Formula  Symmetry  System  Functional  Remark  Result
Na6Np2O7N  P1  far pair  PBEsol+U  -  net spin moment of the cell 6 μB; largest spin moment on one atom 2.225 μB
hexagonal RbAuTe  No. 194  Sb-for-Te substitution, 1 of 8 replaced  HSE06  doubtful  net spin moment of the cell 0.000 μB; largest spin moment on one atom 0.000 μB
vesignieite BaH₂Cu₃V₂O₁₀  No. 12  neutral Cu monovacancy (2-fold site), calculated in a cell of 36 atoms  r2SCAN  not the ground state  net spin moment of the cell 7 μB; largest spin moment on one atom 0.885 μB
monoclinic cesium tetraiodocadmate (Cs₂CdI₄)  No. 11  Ga-for-Cd substitution, 1 of 4 replaced  TASK  -  net spin moment of the cell 1.004 μB; largest spin moment on one atom 0.374 μB
triclinic ZnFePO₅  No. 2  neutral O monovacancy (site 2 of 5), calculated in a cell of 32 atoms  r2SCAN+rVV10  -  net spin moment of the cell 0.000 μB; largest spin moment on one atom 3.930 μB
hexagonal BeLa₃AlS₇  No. 173  Bi-for-S substitution (site 1 of 3), 1 of 28 replaced  optB86b-vdW  -  net spin moment of the cell 1.002 μB; largest spin moment on one atom 0.308 μB
ZrSnS2Se2  P-3m1  Sb substituting for Sn, 1 in 4  LDA  doubtful  net spin moment of the cell 0.495 μB; largest spin moment on one atom 0.068 μB
tetragonal Cu₂MnSiS₄  No. 121  In-for-Si substitution, 1 of 5 replaced  LDA  -  net spin moment of the cell 24 μB; largest spin moment on one atom 4.594 μB
trigonal NaSrLaF₆  No. 143  neutral H at an interstitial site, calculated in a cell of 27 atoms  PBEsol+SOC  -  net spin moment of the cell 1 μB; largest orbital moment on one atom, in size 0.000 μB
rhombohedral magnesium orthogermanate (Mg₂GeO₄)  No. 148  neutral Mg monovacancy (site 1 of 2), calculated in a cell of 42 atoms  PBEsol  -  net spin moment of the cell 2 μB; largest spin moment on one atom 0.394 μB
tetragonal Li₂EuGeS₄  No. 121  Co-for-Li substitution, 1 of 8 replaced  r2SCAN  -  net spin moment of the cell 30 μB; largest spin moment on one atom 6.901 μB
tetragonal Ga₂S₂Te  No. 109  Be-for-Ga substitution, 1 of 16 replaced  r2SCAN  -  net spin moment of the cell 1 μB; largest spin moment on one atom 0.376 μB
Sc2ZnO4  R3m  neutral Sc vacancy (6-fold site), 28-atom cell  r2SCAN+D3(BJ)  -  net spin moment of the cell 3 μB; largest spin moment on one atom 0.760 μB
rhombohedral NaBa₃BiO₆  No. 167  F-for-O substitution, 1 of 24 replaced  LDA  -  net spin moment of the cell 0.999 μB; largest spin moment on one atom 0.173 μB
orthorhombic NiVO₄  No. 74  Sn-for-vanadium substitution, 1 of 6 replaced  r2SCAN  -  net spin moment of the cell 5 μB; largest spin moment on one atom 0.890 μB
trigonal ScIn₂AlN₄  No. 156  Zn-for-Al substitution, 1 of 4 replaced  LDA  doubtful: the moment doesn't fit the electron count, so bands are partly filled on this k-mesh  net spin moment of the cell 0.738 μB; largest spin moment on one atom 0.144 μB
monoclinic Ba₂CuTeO₆  No. 12  neutral Ba monovacancy (12-fold site), calculated in a cell of 40 atoms  r2SCAN+D3(BJ)-ATM  -  net spin moment of the cell 4 μB; largest spin moment on one atom 0.893 μB
spinel nickel germanate  -  Au-for-Ni substitution, 1 of 8 replaced  PBEsol  doubtful: the moment doesn't fit the electron count, so bands are partly filled on this k-mesh  net spin moment of the cell 14.38 μB; largest spin moment on one atom 1.565 μB
rhombohedral Li₁₇CoO₁₈  No. 160  two widely spaced dopants  Hartree-Fock  -  net spin moment of the cell 10 μB; largest spin moment on one atom 3.478 μB
triclinic KZnB₃O₆  No. 2  Bi-for-Zn substitution, 1 of 4 replaced  r2SCAN  -  net spin moment of the cell 1 μB
rhombohedral Sc₃In₂Ga₂N₇  No. 160  Si-for-N substitution (site 3 of 7), 4.76% Si substitution  HSE06  -  net spin moment of the cell 1 μB; largest spin moment on one atom 0.242 μB
triclinic Cs₃Li₃Fe₃AsS₅  No. 1  middle pair  PBEsol  doubtful: the moment doesn't fit the electron count, so bands are partly filled on this k-mesh  net spin moment of the cell 19.55 μB; largest spin moment on one atom 3.071 μB
ilmenite-type zinc metagermanate  -  Fe-for-Zn substitution, 1 of 8 replaced  r2SCAN+rVV10  doubtful: the run may have ended in a false, metastable or unconverged electronic or spin state  net spin moment of the cell 4.074 μB
monoclinic MnSb₄Se₇  No. 12  neutral Sb monovacancy (7-fold site), calculated in a cell of 36 atoms  r2SCAN  not the ground state  net spin moment of the cell 12 μB; largest spin moment on one atom 4.252 μB